Calculated properties

We ran GAM on CeO [Fm-3m] and found that its formation enthalpy is -2.5 eV per atom.
When a (101) surface slab of CaBaAsF (about 8 Å thick (on the ordered crystal's own axes)) is calculated with DFT (r2SCAN), the ionization potential (IP) is 3.5 eV.
When Be_Pb in clausthalite (PbSe) (1 in 16) is calculated with PET-OMat-S (machine-learned potential), the substitutional energy is 0.4 eV.
When the (100) surface of monoclinic TcSrO3 [C2/m] (6.1 Å film) is calculated with hybrid DFT (HSE06), the surface energy σ is 0.5 J/m².
When Si_Al (site 3 of 5) in tetragonal Al7Ba2Ge [P-4m2] (1 in 28) is calculated with r²SCAN+rVV10+SOC, the average DOS within approximately ±0.4 eV of the Fermi level is 0.251 states/eV per atom.
When Sn_Sb in tetragonal Na2FrSbS4 [I-42m] (1 in 4) is calculated with DFT (r2SCAN), the total spin moment per cell is 1 μ_B and the largest single-site spin moment (m_max) is 0.171 μ_B.
When a neutral B interstitial in TiCuAl6 [P4/mmm] (32-atom cell, from the pure elements) is calculated with DFT (r2SCAN), the energy of formation is 0.7 eV.
When trigonal Ni6Sc2Si [P-3m1] is calculated with PET-OMat-S (machine-learned potential), the elastic stiffness c44 is 24.97 GPa, the Poisson's ratio from the Hill-averaged bulk and shear moduli is 0.378, the polycrystalline longitudinal sound velocity is 5.645 km s⁻¹, the transverse acoustic velocity v_T in polycrystalline form is 2.503 km s⁻¹ and the Debye temperature Θ_D from the average sound velocity is 356.9 K.
When orthorhombic PdPtMg3 [Cmcm] is calculated with DFT (PBEsol), the average DOS within approximately ±0.2 eV of the Fermi level is 0.363 states/eV per atom.
We ran hybrid DFT (HSE06) on Pd substituting for Al in delafossite CuAlO2 [R-3m] (1 in 13) and found that its calculated energy gap between occupied and unoccupied states is 1.270 eV, its total spin moment per cell is 1 μ_B and its largest single-site spin moment (m_max) is 0.576 μ_B.
We ran hybrid DFT (HSE06) on V_Au^× (site 3 of 5) in orthorhombic AgAu5 [Amm2] (36-atom cell, Ag-rich) (remark: doubtful: it includes the strain energy of another functional's geometry) and found that its energy of formation is 0.7 eV.
When the (110) surface of Co3Al [Fm-3m] (4.0 Å film) is calculated with DFT (PBEsol), the surface energy σ is 2.3 J/m².
We ran DFT (r2SCAN) on Pt_Cu in tetragonal Ga2CuPd3 [P4/mmm] (1 in 4) and found that its average DOS within approximately ±0.4 eV of the Fermi level is 0.331 states/eV per atom.
When Ti_V in rutile VO2 (1 in 8) is calculated with DFT (r2SCAN), the average DOS within approximately ±0.4 eV of the Fermi level is 0.392 states/eV per atom, the spin polarization near the Fermi level is 99.54 %, the total spin moment per cell is 7 μ_B and the largest single-site spin moment (m_max) is 1.149 μ_B.
When HfNb7Al2C6 [P3m1] is calculated with PET-OMat-S (machine-learned potential), the G_H is 132.0 GPa, the polycrystalline Young's modulus (Hill) is 324.3 GPa, the elastic stiffness c11 is 373.4 GPa, the elastic stiffness c12 is 107.3 GPa, the elastic stiffness c13 is 125.0 GPa and the elastic stiffness c33 is 331.4 GPa.
We ran DFT (r2SCAN) on monoclinic Ir2V3Nb2Zr [C2] and found that its volume is 16 Å^3/atom.
We ran hybrid DFT (HSE06) on MoZn3 [Pm-3m] and found that its calculated E_g is 0.0 eV.
When the (110) surface of TiVAl2 [P4/mmm] (7.7 Å film) is calculated with HSEsol, the calculated E_g is 0.0 eV.
We ran DFT (r2SCAN) on monoclinic AsNO [Cc] and found that its a-axis lattice constant is 7.246 angstrom, its cell length b is 7.069 angstrom, its lattice constant c is 4.888 angstrom, its theoretical density is 3.882 g cm⁻³, its average distance from each atom to its closest neighbor is 1.742 angstrom and its average bond length from As to its 4 closest atoms is 1.751 angstrom.
When tetragonal RuY2F2 [I4/mmm] is calculated with DFT (r2SCAN), the volume is 16 Å^3/atom.
We ran DFT (r2SCAN) on orthorhombic Hg2Al10NbTaTi2 [Pmm2] (far pair) and found that its average DOS within approximately ±0.4 eV of the Fermi level is 0.462 states/eV per atom and its E_int of the pair (< 0 for attraction) is -0.780 eV.
When V_Sr^× (9-fold site) in orthorhombic Sr5Ge2Sb [Fmmm] (32-atom cell) is calculated with HSEsol, the average DOS within approximately ±0.4 eV of the Fermi level is 0.229 states/eV per atom.
We ran DFT-LDA on the (11-20) surface of hexagonal Al2Sr [P6/mmm] (11.6 Å film) (remark: doubtful: it includes the strain energy of another functional's geometry) and found that its surface energy σ is 1.2 J/m².
We ran vdW-DF-C09 on Sn_S^× (site 2 of 6) in monoclinic SnHfS3Te [Cm] (24-atom cell) and found that its average DOS within approximately ±0.4 eV of the Fermi level is 0.191 states/eV per atom.
We ran DFT (r2SCAN) on Sb substituting for P in hexagonal BiPO4 [P3121] (1 in 6) and found that its substitutional energy is 5.3 eV.
When Bi substituting for Mo in W2MoS4Se2 [P-6m2] (1 in 4) is calculated with rVV10, the substitutional energy is 5.7 eV.
We ran DFT (r2SCAN) on N_i^× in monoclinic AlIn3Sc2N6 [Cm] (24-atom cell) and found that its maximum displacement of a host atom from its unrelaxed position is 0.635 angstrom.
When the (11-20) surface of trigonal Cd2MgSe2Te [P3m1] (8.7 Å film) is calculated with rMS-RPBEl, the ionization potential (IP) is 5.6 eV.
When a neutral Te-on-Se antisite (next to 3 Hf) in HfZrSe2Te2 [P-3m1] (48-atom cell, from the pure elements) is calculated with rVV10, the energy of formation is 0.8 eV.
When V_O^× (site 4 of 5) in monoclinic ScBaNaSi2O7 [P2_1/m] (24-atom cell, from the pure elements) is calculated with DFT (PBEsol), the energy of formation is 5.8 eV.
We ran DFT (r2SCAN) on a neutral Y-on-Ga antisite (site 1 of 3) in MgY4Ga3 [P4/mmm] (32-atom cell, from the pure elements) and found that its energy of formation is 2.5 eV.
We ran PET-MAD-S 1.6 (machine-learned potential) on Cl_Se in a sheet of Pd2Te2SeS (1 in 4) (remark: doubtful: it includes the strain energy of another functional's geometry) and found that its substitutional energy is -0.4 eV.